Computed values

Crystal & Case & Theory & Remark & ΔE$_{rxn}$ for the ligand-uptake step [eV] \\
\hline
ZnF$_{2}$ (110) & reaction Zn* + F* + SiBr4(g) → ZnBr* + SiFBr3(g) at a top Zn atom (originally bonded to 5 F), 1.65 nm² surface cell & HSE06-D3(BJ)//r2SCAN+rVV10 & not checked against measurements & -0.91 \\
SnF4(001) & reaction Sn(PMe3)* + PMe3(g) → Sn(PMe3)2* at a top Sn atom (originally bonded to 6 F), 1.65 nm² cell & HSE06-D3(BJ)//r2SCAN+rVV10 & not checked against measurements; a state may be metastable & 0.10 \\
clean α-Al$_{2}$O$_{3}$(0001) surface & reaction Al* + iPrOH(g) → Al(OiPr)* + H* (on O) at a top Al atom (originally bonded to 3 O), 1.37 nm² surface cell & RPBE//r2SCAN+rVV10 & not checked against measurements & -1.21 \\
clean w-ZnO(10$\bar{1}$0) & reaction Zn* + Hhfac(g) → Zn(hfac)* + H* (on O) at a top Zn atom (originally bonded to 3 O), 1.34 nm² surface cell & ωB97M-V//r2SCAN+rVV10 & not checked against measurements & -2.72 \\
HfF$_{4}$ (100) & reaction Hf(CH3)3* + F* + Al(CH3)3(g) → Hf(CH3)4* + AlF(CH3)2(g) at a top Hf atom (originally bonded to 6 F), 1.52 nm² surface cell & RPBE//r2SCAN+rVV10 & not checked against measurements & 1.06 \\
5-coordinated surface site of ScF$_{3}$ (100) & reaction Sc* + F* + HNMe2(g) → Sc(NMe2)* + HF(g) at a top Sc atom (originally bonded to 5 F), 1.62 nm² surface cell & r2SCAN+rVV10 & not checked against measurements; a state may be metastable & 1.10 \\
m-HfO$_{2}$($\bar{1}$11) chlorinated to 9.2 Cl per nm² & reaction Hf(CH3CN)* + CH3CN(g) → Hf(CH3CN)2* at a top Hf atom (originally bonded to 4 O and 3 Cl), 1.31 nm² surface cell & rev-vdW-DF2//r2SCAN+rVV10 & not checked against measurements; a state may be metastable; includes the strain of a crowded layer; may include a rearrangement of the surface & -0.54 \\
β-ZrF$_{4}$(100) carrying one extra ZrF$_{4}$ formula unit & reaction Zr(Me2amd)2* + F* + H(Me2amd)(g) → Zr(Me2amd)3* + HF(g) (Me2amd = N,N'-dimethylacetamidinate) at the added Zr atom (originally bonded to 6 F), 1.54 nm² surface cell & rev-vdW-DF2//r2SCAN+rVV10 & not checked against measurements; a state may be metastable & 0.84 \\
pristine β-Ga$_{2}$O$_{3}$(010) & reaction Ga* + Htfac(g) → Ga(tfac)* + H* (on O) (tfac = trifluoroacetylacetonate) at a top Ga atom (originally bonded to 3 O), 1.37 nm² surface cell & rev-vdW-DF2//r2SCAN+rVV10 & not checked against measurements; the surface is metastable, as it has a lower form & -2.76 \\
amorphous-state HfF$_{4}$ & reaction Hf(NMe2)* + F* + HNMe2(g) → Hf(NMe2)2* + HF(g) at a top Hf atom (originally bonded to 6 F), 1.39 nm² surface cell & HSE06-D3(BJ)//r2SCAN+rVV10 & not checked against measurements; one site of one small amorphous model & 1.10 \\
YF$_{3}$ (010) & reaction Y* + F* + Sn(acac)2(g) → Y(acac)* + SnF(acac)(g) at a top Y atom (originally bonded to 8 F), 1.66 nm² surface cell & RPBE//r2SCAN+rVV10 & not checked against measurements & 0.18 \\
surface site with coordination number 5 on α-AlF$_{3}$(01$\bar{1}$2) & reaction Al(NMe3)* + NMe3(g) → Al(NMe3)2* at a top Al atom (originally bonded to 5 F), 1.92 nm² surface cell & rev-vdW-DF2//r2SCAN+rVV10 & not checked against measurements; a state may be metastable & 0.97 \\
CuCl2(001) & reaction CuBr* + Cl* + HBr(g) → CuBr2* + HCl(g) at a top Cu atom (originally bonded to 4 Cl), 1.67 nm² cell & HSE06-D3(BJ)//r2SCAN+rVV10 & not checked against measurements; a lower magnetic state may exist & -0.20 \\
β-Si3N4(0001) with 6.0 F and 6.0 NH per nm² & reaction Si* + F* + Si(CH3)3(OCH3)(g) → Si(OCH3)* + SiF(CH3)3(g) at a top Si atom (originally bonded to 3 N and 1 F), 1.50 nm² cell & rev-vdW-DF2//r2SCAN+rVV10 & not checked against measurements & -0.14 \\
amorphous-state GaF$_{3}$ & reaction Ga(acac)2* + F* + Hacac(g) → Ga(acac)3* + HF(g) at a top Ga atom (originally bonded to 5 F), 1.39 nm² surface cell & RPBE//r2SCAN+rVV10 & not checked against measurements; a state may be metastable; crowded by its periodic images; one site of one small amorphous model & 1.27 \\
LaCl$_{3}$ (10$\bar{1}$0) & reaction La* + Cl* + Hacac(g) → La(acac)* + HCl(g) at a top La atom (originally bonded to 8 Cl), 1.96 nm² surface cell & ωB97M-V//r2SCAN+rVV10 & not checked against measurements & -0.31 \\
clean anatase TiO$_{2}$ (101) slab & reaction Ti(hfac)2* + Hhfac(g) → Ti(hfac)3* + H* (on O) at a top Ti atom (originally bonded to 5 O), 1.55 nm² surface cell & ωB97M-V//r2SCAN+rVV10 & not checked against measurements; a state may be metastable; crowded by its periodic images; the last uptake includes an O atom's return to its site & -1.22 \\
GaN(0001), with three F for every four top Ga atoms & reaction Ga(CH3)2* + F* + Al(CH3)3(g) → Ga(CH3)3* + AlF(CH3)2(g) at a top Ga atom (originally bonded to 3 N and 3 F), 1.40 nm² cell & RPBE//r2SCAN+rVV10 & not checked against measurements; a state may be metastable; the polar slab has an unscreened field & -0.22 \\
CoCl$_{2}$ (10$\bar{1}$4) & reaction Co(CO)* + CO(g) → Co(CO)2* at a top Co atom (originally bonded to 5 Cl), 1.49 nm² surface cell & HSE06-D3(BJ)//r2SCAN+rVV10 & not checked against measurements; another spin state is close in energy & 0.71 \\
(10$\bar{1}$4) surface of NiCl$_{2}$ with one extra NiCl$_{2}$ unit & reaction Ni* + NH3(g) → Ni(NH3)* at the added Ni atom (originally bonded to 4 Cl), 1.44 nm² surface cell & r2SCAN+rVV10 & not checked against measurements & -1.79 \\
F-terminated m-HfO$_{2}$($\bar{1}$11) (18.3 F nm⁻²) & reaction HfBr2* + F* + SiBr4(g) → HfBr3* + SiFBr3(g) at a top Hf atom (originally bonded to already come out onto the surface, 6.3 Å from its site, and has 6 F), after surface restructuring, in a cell of 1.31 nm² & r2SCAN+rVV10 & not checked against measurements; the surface has many rebuilt forms, and lower ones may exist; the surface is metastable, as it has a lower form & -0.27 \\
(111) surface of copper with one adatom & reaction CuCl* + PEt3(g) → CuCl(PEt3)* at the added Cu atom (originally bonded to 3 Cu), 1.37 nm² surface cell & RPBE//r2SCAN+rVV10 & not checked against measurements & -0.79 \\
NiF$_{2}$ (110) & reaction Ni* + F* + Hacac(g) → Ni(acac)* + HF(g) at a top Ni atom (originally bonded to 5 F), 1.20 nm² surface cell & r2SCAN+rVV10 & not checked against measurements & -0.71 \\
BaF$_{2}$ (111) & reaction Ba(acac)* + F* + Hacac(g) → Ba(acac)2* + HF(g) at a top Ba atom (originally bonded to 7 F), 1.48 nm² surface cell & rev-vdW-DF2//r2SCAN+rVV10 & not checked against measurements & 0.26 \\
LaF3(0001) & reaction La(CH3COO)* + F* + CH3COOH(g) → La(CH3COO)2* + HF(g) at a top La atom (originally bonded to 9 F), 1.33 nm² cell & HSE06-D3(BJ)//r2SCAN+rVV10 & not checked against measurements & -0.24 \\
pristine NiO(100) surface & reaction Ni(acnac)* + Hacnac(g) → Ni(acnac)2* + H* (on O) (acnac = 4-iminopent-2-en-2-olate) at a top Ni atom (originally bonded to 5 O), 1.38 nm² surface cell & RPBE//r2SCAN+rVV10 & not checked against measurements & 0.05 \\
bare (111) facet of bixbyite-structured In$_{2}$O$_{3}$ & reaction InCl3* + N2H4(g) → InCl3(N2H4)* at a top In atom (originally bonded to 5 O), 1.78 nm² surface cell & rev-vdW-DF2//r2SCAN+rVV10 & not checked against measurements; a state may be metastable; the last uptake includes an O atom's return to its site & -1.28 \\
rutile SnO$_{2}$(110) fluorinated to a coverage of 9.3 F atoms/nm² & reaction Sn(acac)* + F* + Hacac(g) → Sn(acac)2* + HF(g) at a top Sn atom (originally bonded to 5 O and 1 F), 1.29 nm² surface cell & HSE06-D3(BJ)//r2SCAN+rVV10 & not checked against measurements; a state may be metastable; sensitive to the slab's thickness & 0.99 \\
MgCl$_{2}$ (10$\bar{1}$4) & reaction Mg(C2H5)* + Cl* + C2H6(g) → Mg(C2H5)2* + HCl(g) at a top Mg atom (originally bonded to 5 Cl), 1.56 nm² surface cell & ωB97M-V//r2SCAN+rVV10 & not checked against measurements & 2.92 \\